{"formula": "Au1 Pd1", "sg": "I4_1/amd", "xc": "r²SCAN", "ε_d of occupied Au states [eV]": -3.92}